Within HISS, RhAg₃Zn₄ intermetallic [No. 123] is found to have a calculated band gap of 0.00 eV.

Within DFT-r2SCAN, the (110) face of CrIrGa₂ intermetallic [No. 225] (slab thickness = 6.4 Å) is found to have a work function of 4.83 eV.

Within r2SCANh, In₃GaTeS₃ [No. 6] is found to have a calculated widest gap near the Fermi level of 1.889 eV and a calculated gap between filled and empty levels of 1.889 eV.

A neutral Y interstitial in Y₃O (yttrium oxide) [No. 182] (24-atom supercell) was studied in MS-B86bl, where its density of states within about 0.4 eV of the Fermi level equals 0.921 states/eV per atom.

Within SG4, a S dopant on a Se site in Nb₅Se₄ (niobium selenide) [No. 87] (sublattice concentration 1/12) is found to have a density of states within about 0.4 eV of the Fermi level of 0.541 states/eV per atom.

Within DFT-PBEsol, TiPtCoCu intermetallic [No. 11] is found to have a volume of 12.8 Å³ per atom.

Mg₄Rh₈Al₃Si (magnesium rhodium aluminum silicide) [No. 221] was studied in DFT-HSE06 (remark: doubtful), where its density of states within about 0.4 eV of the Fermi level equals 0.209 states/eV per atom and its energy of mixing from MgRh2Si and MgRh2Al in the Fm-3m structure equals -30.12 meV/atom.

The (001) face of Mg₅Pd₆Sn intermetallic [No. 10] (slab thickness = 19.9 Å) was studied in DFT-r2SCAN, where its surface energy equals 1.25 J/m².

A neutral Au-on-K antisite (site 3 of 3) in RbK3Au2P2 [Pm] (32-atom cell, from the pure elements) was studied in DFT-PBEsol, where its formation energy equals 1.16 eV.

Within DFT-r2SCAN, a neutral Xe interstitial in Ag₂Al₃ intermetallic [No. 166] (35-atom supercell) is found to have a largest shift of a host atom of 2.539 Å.

Within DFT-r2SCAN, the (101) face of MgY₈S₄ (magnesium yttrium sulfide) [No. 87] (slab thickness = 11.0 Å) (remark: doubtful: it includes the strain energy of another functional's geometry) is found to have a surface energy of 1.21 J/m².

Within DFT-PBEsol, the (100) face of HfCoGe₂ (hafnium cobalt germanide) [No. 129] (slab thickness = 11.3 Å) is found to have a work function of 4.34 eV.

La₂Cu₃Al intermetallic [No. 194] was studied in DFT-PBEsol, where its density of states within about 0.4 eV of the Fermi level equals 0.521 states/eV per atom.

The (110) face of Hf₃Ru₂Ni intermetallic [No. 123] (slab thickness = 6.8 Å) was studied in DFT-PBEsol, where its density of states within about 0.2 eV of the Fermi level equals 0.734 states/eV per atom.

A neutral missing Ge atom (site 3 of 10) in Ge₅Si₂ [No. 160] (42-atom supercell) was studied in DFT-r2SCAN (remark: doubtful: a label or description may not fit the structure that was computed), where its mean outward shift of the defect site's first shell of neighbours equals -0.607 Å and its largest shift of a host atom equals 2.270 Å.

A neutral In vacancy (next to 3 As and 1 Sb) in In4As3Sb [Pmm2] (32-atom cell) was studied in DFT-HSE06, where its calculated gap between filled and empty levels equals 0.000 eV.

Within r2SCAN+SOC, a neutral Sc interstitial in ScPt₂Zn intermetallic [No. 194] (32-atom supercell) is found to have a density of states within about 0.4 eV of the Fermi level of 0.384 states/eV per atom.

Within PET-OMat-S (machine-learned potential), a neutral U-on-Ru antisite in URuGa5 [P4/mmm] (28-atom cell, from the pure elements) is found to have a formation energy of 3.76 eV.

A slab cut parallel to the (110) plane of Zr₄FeAg intermetallic (t ≈ 9 Å, outermost Zr atoms replaced with Ta) was studied in BEEF-vdW, where its work function equals 3.89 eV.

Within DFT-r2SCAN, a Zr dopant on an Y site in YCu₂BiO₂Se₂ [No. 99] (sublattice concentration 1/4) is found to have a lattice constant a of 3.882 Å, a lattice constant c of 8.847 Å, a mean distance from the doped site to its 4 nearest neighbours of 2.133 Å and a change in volume per atom of -0.804 %.

A neutral missing Ca atom (next to 6 Sn) in CaGaSn intermetallic [No. 194] (pure-element reservoirs, 36-atom supercell) was studied in SevenNet-0 (machine-learned potential), where its formation energy equals 2.17 eV.

Within PET-OMat-S (machine-learned potential), Cu substituting for Au in Pd3AuZn4 [P4/mmm] (1 in 4) is found to have a substitution energy of 0.35 eV.

Within DFT-HSE06, the (100) face of YRh₂Zn₂ intermetallic [No. 127] (slab thickness = 14.4 Å) is found to have a work function of 4.26 eV.

Within GAM, a Ni dopant on a Pt site in PtZn₇ intermetallic [No. 225] (sublattice concentration 1/4) is found to have a substitution energy of 0.76 eV.

Within DFT-PBEsol, a neutral missing C atom (next to 1 Mo, 3 Ti and 2 W) in WTi₃Mo₂C₆ (tungsten titanium molybdenum carbide) [No. 12] (pure-element reservoirs, 36-atom supercell) is found to have a formation energy of 0.02 eV.

The (100) face of BaAl₂S₄ (barium aluminum sulfide) [No. 97] (slab thickness = 11.5 Å) was studied in DFT-HSE06, where its calculated band gap equals 4.42 eV. Measurements on bulk BaAl2S4 (cubic, Pa-3) find a band gap of 4.1 eV.

Within rVV10, a neutral Sn interstitial in TlSnCl₃ (thallium trichlorostannate) [No. 2] (pure-element reservoirs, 30-atom supercell) is found to have a formation energy of 1.29 eV.

Within DFT-PBEsol, Ba3Sc2Bi4 [C2/m] is found to have a formation energy of -0.82 eV per atom.

Within HSE12, a neutral missing O atom (next to 1 Cu and 3 In) in CuIn₄AlO₈ (copper indium aluminum oxide) [No. 216] (28-atom supercell) is found to have a net spin moment of the cell of 0.000 μB and a largest spin moment on one atom of 0.000 μB.

Within PET-OMat-S (machine-learned potential), a neutral missing Ag atom in Au₂AgAl intermetallic [No. 123] (pure-element reservoirs, 32-atom supercell) is found to have a formation energy of 0.68 eV.

A Sb dopant on a Sn site (site 1 of 2) in NaLiSn₂Br₆ (sodium lithium tin bromide) [No. 146] (sublattice concentration 1/6) was studied in r2SCAN+D3(BJ)-ATM, where its calculated widest gap near the Fermi level equals 1.812 eV and its calculated gap between filled and empty levels equals 0.000 eV.

An As dopant on a Se site (site 1 of 5) in Hf₄TaSe₁₀ (hafnium tantalum selenide) [No. 164] (sublattice concentration 1/40) was studied in r2SCAN+D3(BJ), where its density of states within about 0.4 eV of the Fermi level equals 0.216 states/eV per atom.